Simulation summary

| crystal | symmetry | functional | width of the hyperbolic frequency range [eV] | average interband contribution to Im(ε) in the 800–2500 nm range |
|---|---|---|---|---|
| palladium gold telluride (Pd5AuTe) | P4/mmm, no. 123 | r²SCAN | 0.00 | 39 |